With r²SCAN+rVV10//rev-vdW-DF2, we obtain for the NH2NH adsorbate on Ru(10-15) precovered with ethylcyclopentadienyl at an areal density of 1.8 nm⁻² (supercell area of 1.69 nm²) (remark: the same calculation in rev-vdW-DF2 missed its lab check on clean surfaces; the clean surface was searched harder than the layer; the clean surface's cell may differ in width) a coverage-induced change in adsorption energy from the clean surface (positive if weaker) of 0.23 eV.